DFT results

According to RPBE on rescaled r2SCAN geometries, a self-supporting film (orientation (100), thickness 1.16 nm) of iridium in No. 225 (6 atomic layers, with 6.7 N atoms/nm² adsorbed in an ordered layer on the top face) (remark: not checked against measurements) has an adsorption energy per N atom relative to ½ N2 (negative = bound, no ZPE) of 0.43 eV.

According to PBEsol on rescaled r2SCAN geometries, a self-supporting film (orientation (110), thickness 1.84 nm) of copper dialuminide in No. 140 (17 atomic layers, both faces Al-terminated and cut 1.35 Å above the next Al layer, with 4.9 N atoms/nm² adsorbed in an ordered layer on the top face) (remark: not checked against measurements) has an adsorption energy per N atom relative to ½ N2 (negative = bound, no ZPE) of -0.91 eV.

At the PBEsol on rescaled r2SCAN geometries level, a self-supporting film (orientation (001), thickness 0.59 nm) of niobium arsenide in No. 109 (4 atomic layers, unlike faces with the top one Nb-terminated, with 8.3 N atoms/nm² adsorbed in an ordered layer on the top face) (remark: not checked against measurements) shows an adsorption energy per N atom relative to ½ N2 (negative = bound, no ZPE) of -0.87 eV.

According to DFT (r2SCAN), a free-standing 0.78 nm thick (111) film of RuAl in Pm-3m (9 atomic layers, both faces Al-terminated, with 6.5 N atoms/nm² adsorbed in an ordered layer on the top face) (remark: not checked against measurements; the adsorbed layer is unstable against desorbing as molecules) has an adsorption energy per N atom relative to ½ N2 (negative = bound, no ZPE) of 0.07 eV.

According to DFT (r2SCAN), a self-supporting film (orientation (001), thickness 1.07 nm) of titanium disilicide in No. 70 (with a the shortest axis and c the longest, 5 atomic layers, with 5.1 N atoms/nm² adsorbed in an ordered layer on the top face) (remark: not checked against measurements; for the clean film: magnetic here, unlike the bulk, perhaps spuriously) has an adsorption energy per N atom relative to ½ N2 (negative = bound, no ZPE) of -1.55 eV.

At the RPBE on rescaled r2SCAN geometries level, a self-supporting film (orientation (100), thickness 1.02 nm) of scandium trialuminide in No. 221 (5 atomic layers, both faces Al-terminated, with 6 N atoms/nm² adsorbed in an ordered layer on the top face) (remark: not checked against measurements) shows an adsorption energy per N atom relative to ½ N2 (negative = bound, no ZPE) of -0.65 eV.

According to PBEsol on rescaled r2SCAN geometries, a self-supporting film (orientation (010), thickness 0.67 nm) of nickel monosilicide in No. 62 (4 atomic layers, with 3.5 N atoms/nm² adsorbed in an ordered layer on the top face) (remark: not checked against measurements) has an adsorption energy per N atom relative to ½ N2 (negative = bound, no ZPE) of -1.20 eV.

At the PBEsol on rescaled r2SCAN geometries level, a self-supporting film (orientation (10-10), thickness 1.17 nm) of ruthenium in No. 194 (10 atomic layers, both faces Ru-terminated and cut 0.78 Å above the next layer, with 8.7 N atoms/nm² adsorbed in an ordered layer on the top face) (remark: not checked against measurements) shows an adsorption energy per N atom relative to ½ N2 (negative = bound, no ZPE) of -0.64 eV.

At the RPBE on rescaled r2SCAN geometries level, a free-standing 0.64 nm thick (100) film of TiN in Fm-3m (3 atomic layers, with 5.6 N atoms/nm² adsorbed in an ordered layer on the top face) (remark: not checked against measurements) shows an adsorption energy per N atom relative to ½ N2 (negative = bound, no ZPE) of 1.52 eV.

At the DFT (r2SCAN) level, a self-supporting film (orientation (100), thickness 0.72 nm) of nickel monoaluminide in No. 221 (5 atomic layers, both faces Al-terminated, with 6.1 N atoms/nm² adsorbed in an ordered layer on the top face) (remark: not checked against measurements) shows an adsorption energy per N atom relative to ½ N2 (negative = bound, no ZPE) of -1.32 eV.

At the RPBE on rescaled r2SCAN geometries level, a self-supporting film (orientation (10-10), thickness 0.84 nm) of molybdenum phosphide in No. 187 (6 atomic layers, unlike faces with the top one P-terminated, with 9.7 N atoms/nm² adsorbed in an ordered layer on the top face) (remark: not checked against measurements) shows an adsorption energy per N atom relative to ½ N2 (negative = bound, no ZPE) of 1.27 eV.

At the PBEsol on rescaled r2SCAN geometries level, a self-supporting film (orientation (111), thickness 1.15 nm) of aluminum in No. 225 (5 atomic layers, with 7.3 N atoms/nm² adsorbed in an ordered layer on the top face) (remark: not checked against measurements) shows an adsorption energy per N atom relative to ½ N2 (negative = bound, no ZPE) of -1.39 eV.